First-principles data

sulfur solute at the Σ5 (210)[001] coincidence-site-lattice symmetric tilt boundary in bcc molybdenum, areal solute density 1/0.89 nm⁻² / RPBE (remark: the same calculation in r2SCAN missed its lab check) / minimum segregation energy over all sites, relative to a substitutional site in bulk Mo (negative if bound) -2.40 eV